Computed values

When the V-Pd compound VPd3 (#194) is calculated with DFT-LDA, the density of states within about 0.2 eV of the Fermi level is 0.908 states/eV per atom, the spin polarisation near the Fermi level is 57.13 % and the largest spin moment on one atom is 1.039 μB.

When neutral H in an interstitial position in Sr-Pt-Al compound SrPtAl6 (#123) (32-atom cell) is calculated with r²SCAN, the density of states within about 0.4 eV of the Fermi level is 0.260 states/eV per atom.

We ran PET-OMat-S (machine-learned potential) on the (11-20) surface of BaZnSi (barium zinc silicide) (#194) (4.3 Å film) and found that its surface energy is 0.6 J/m2.

We ran HSE on Ca2CuO2Cl2 (CCOC) (#139) and found that its density of states within about 0.2 eV of the Fermi level is 0.090 states/eV per atom.

When CdZn2STe2 (#156) is calculated with GGA-PBEsol, the hole mass (harmonic mean over directions) is 0.192 m_e, the shear modulus (Hill average) is 21.93 GPa, the Young's modulus (Hill average) is 57.89 GPa, the elastic constant C11 is 89.50 GPa and the elastic constant C12 is 38.53 GPa.

We ran r²SCAN+rVV10 on the Nb-Mn-Ru compound NbMnRu2 (#123) and found that its density of states within about 0.4 eV of the Fermi level is 0.521 states/eV per atom, its spin polarisation near the Fermi level is 56.24 % and its largest spin moment on one atom is 3.765 μB.

We ran vdW-DF-C09 on CoAl6Si2 (P-62m) and found that its density of states within about 0.4 eV of the Fermi level is 0.245 states/eV per atom.

When Hf5Ti2C7 (hafnium titanium carbide) (#2) is calculated with optB88-vdW, the density of states within about 0.4 eV of the Fermi level is 0.152 states/eV per atom.